At the r2SCAN+rVV10 level, C2H8NBr (#11) shows an average volume of carbon atoms by Bader partitioning of 9.0 Å³, an average volume of hydrogen atoms by Bader partitioning of 5.1 Å³, an average volume of nitrogen atoms by Bader partitioning of 12.9 Å³ and an average volume of bromine atoms by Bader partitioning of 40.3 Å³. According to r2SCAN meta-GGA, Y3Fe2Ge3 (Cmcm) has a Fermi-level DOS projected onto Y 4d orbitals (per eV per Y atom) of 0.46, a Fermi-level DOS projected onto Fe 3d orbitals (per eV per Fe atom) of 0.84, a Fermi-level DOS projected onto Ge 4s orbitals (per eV per Ge atom) of 0.014 and a Fermi-level DOS projected onto Ge 4p orbitals (per eV per Ge atom) of 0.11. At the r2SCAN+U+rVV10 level, HgMnBr3 (C2/m) shows a T_ord (mean field) of 59 K, a Weiss constant θ of -52 K, an energy span of the magnon dispersion of 6.6 meV and a largest spin-wave velocity of 4.7 km s⁻¹. At the r2SCAN meta-GGA level, ScCu3Zn2 (#194) shows an imaginary part of the dielectric constant due to interband transitions at 0.5 eV of 89, an imaginary part of the dielectric constant due to interband transitions at 0.75 eV of 61, an imaginary part of the dielectric constant due to interband transitions at 1 eV of 35, an imaginary part of the dielectric constant due to interband transitions at 1.25 eV of 21, an imaginary part of the dielectric constant due to interband transitions at 1.5 eV of 16 and an imaginary part of the dielectric constant due to interband transitions at 2 eV of 12. According to r2SCAN shifted to the HSE06 gap, SrEu2(PO4)2 (#166) has a direct optical absorption onset E_onset at 1 μm⁻¹ of 3.77 eV, a calculated optical absorption onset relative to Eg of 0.02 eV, a direct optical absorption onset E_onset at 10 μm⁻¹ of 4.02 eV, a direct absorption coefficient at 589 nm of 0.00 per μm and a η_max of an ideal 0.5 μm thick solar cell (direct transitions only) of 0.4 %. According to r2SCAN meta-GGA, MoCr5Si2 (P-4m2) has a Re εr at 633 nm wavelength of 3.5 and an ε2 at 633 nm of 36. At the r2SCAN+U level, FeTiO4 (#119) shows a Fermi-level DOS projected onto Fe 3d orbitals (per eV per Fe atom) of 0.077, a Fermi-level DOS projected onto Ti 3d orbitals (per eV per Ti atom) of 0.015 and a Fermi-level DOS projected onto O 2p orbitals (per eV per O atom) of 0.061. According to r2SCAN+rVV10, Fr2SeBr6 (#225) has an energy separation between the two highest valence bands of 0.00 eV. At the r2SCAN meta-GGA level, Ti4Ta2WMo2 (#2) shows a bare plasma frequency ωpl of 4.05 eV, a root mean square (RMS) electron velocity on the Fermi surface of 3.37 ×10⁵ m/s, a λ × ρ0 of 11.2 ×10⁻¹⁶ Ω m², a minimum plasma energy ħω_p of 3.60 eV, a maximum plasma frequency of 4.77 eV and a resistivity × MFP along the best axis of 8.36 ×10⁻¹⁶ Ω m². According to r2SCAN meta-GGA, CoTi4Se8 (C2/m) has a calculated E_gap of 0.00 eV. At the r2SCAN+SOC level, MgIn2SnO6 (#146) shows a valence-band spin-splitting energy of 7 meV and a magnitude of the conduction-band spin splitting of 0.00 meV. At the r2SCAN meta-GGA level, CeRh2Si2 (#139) shows a Re εr at 633 nm wavelength of -2.9 and an ε2 at 633 nm of 19. At the r2SCAN meta-GGA level, Pd2Pt3Ag (#164) shows a mean Bader charge on palladium atoms of 0.11 e, a mean Bader charge on platinum atoms of -0.15 e and a mean Bader charge on silver atoms of 0.21 e. At the r2SCAN meta-GGA level, V6MoRu5 (#65) shows an elastic tensor component C11 of 398 GPa, an elastic tensor component C12 of 189 GPa, an elastic tensor component C13 of 166 GPa, an elastic tensor component C22 of 403 GPa, an elastic tensor component C23 of 162 GPa and an elastic tensor component C33 of 420 GPa. According to r2SCAN meta-GGA, Sr2Mg6Ag3 (P-62m) has a C_abs/V of a small sphere in water (400–700 nm) of 24 μm²/μm³ and a C_abs/V of a small sphere in water (700–1350 nm) of 2.4 μm²/μm³. At the r2SCAN meta-GGA level, Co4NiPt5 (#123) shows a bulk modulus B0 of 227 GPa. According to r2SCAN+rVV10 shifted to the HSE06 gap, C26H28CoN4O12 (#2) has a long-wavelength refractive index of 1.66, a high-frequency dielectric constant of 2.75, a real part of the complex refractive index at 589 nm of 1.69, a birefringence Δn at long wavelengths of 0.219, an optical anisotropy Δn (589 nm) of 0.238 and an Abbe number of 33. According to r2SCAN meta-GGA, LaZn2Al5 (#71) has a density of states at the Fermi level of 0.48 per eV per atom. At the r2SCAN meta-GGA level, Mg4Pt2GeSi (#187) shows an E_f of -0.63 eV/atom. According to r2SCAN meta-GGA, Ba2MgO3 (#15) has an energy separation between the two highest valence bands of 0.00 eV. According to r2SCAN meta-GGA, RbSrI2Br (P4/mmm) has a r2SCAN Eg w/o SOC of 4.13 eV. At the r2SCAN+SOC level, Ca2BiAlO6 (#14) shows a valence-band spin-splitting energy of 0.00 meV, a valence-band spin-splitting constant of 0.00 eV Å, a magnitude of the conduction-band spin splitting of 0.00 meV and a k-linear conduction-band spin-splitting coefficient of 0.00 eV Å. At the r2SCAN meta-GGA level, La2Rh6As3 (#189) shows a Fermi-level DOS projected onto La 5d orbitals (per eV per La atom) of 0.18, a Fermi-level DOS projected onto La 4f orbitals (per eV per La atom) of 0.036, a Fermi-level DOS projected onto Rh 4d orbitals (per eV per Rh atom) of 0.90, a Fermi-level DOS projected onto As 4s orbitals (per eV per As atom) of 0.025 and a Fermi-level DOS projected onto As 4p orbitals (per eV per As atom) of 0.24. According to r2SCAN meta-GGA, Co3NiPt4 (#139) has an imaginary part of the dielectric constant due to interband transitions at 3 eV of 15 and an imaginary part of the dielectric constant due to interband transitions at 5 eV of 5.9. At the r2SCAN meta-GGA level, MgAu2Ga2 (#194) shows an E_f of -0.36 eV/atom. At the r2SCAN meta-GGA level, HfRhAu (I4mm) shows a bare plasma frequency ωpl of 3.28 eV, a root mean square (RMS) electron velocity on the Fermi surface of 3.15 ×10⁵ m/s, a λ × ρ0 of 15.9 ×10⁻¹⁶ Ω m², a minimum plasma energy ħω_p of 2.62 eV, a maximum plasma frequency of 3.57 eV and a resistivity × MFP along the best axis of 13.9 ×10⁻¹⁶ Ω m². According to r2SCAN meta-GGA, Sr2ZnGa (#11) has an unscreened Drude plasma energy of 2.90 eV, a lowest bare plasma energy over all polarisations of 2.13 eV, a lowest bulk plasmon energy of 10.19 eV, a negative of the ratio of the real to the imaginary part of the permittivity at 633 nm of 0.39, a total solar absorptance of an opaque surface of 43 % and a T_lum (film thickness 10 nm) of 43 %. According to r2SCAN+rVV10, barium bromosilicate (Ba5SiO4Br6) (#15) has a Br 4p electron count per atom (filled states) of 5.8 and an occupied Br 4p band centre relative to the VBM of -1.35 eV. At the r2SCAN meta-GGA level, CrRh4Pt (#47) shows a volume of 13.9 Å^3/atom. According to r2SCAN meta-GGA, Pd2ZrIn (Fm-3m) has an average volume of palladium atoms by Bader partitioning of 20.0 Å³, an average volume of zirconium atoms by Bader partitioning of 13.7 Å³ and an average volume of indium atoms by Bader partitioning of 17.6 Å³. According to r2SCAN shifted to the HSE06 gap, BaCeN2 (#194) has a long-wavelength refractive index of 2.94, a high-frequency dielectric constant of 8.62, a real part of the complex refractive index at 589 nm of 3.74, a birefringence Δn at long wavelengths of 0.039, an optical anisotropy Δn (589 nm) of 0.164 and a direct optical absorption onset E_onset at 1 μm⁻¹ of 1.78 eV. At the HSE06 hybrid DFT level, LiBi2PdO6 (#146) shows a calculated E_gap of 1.16 eV.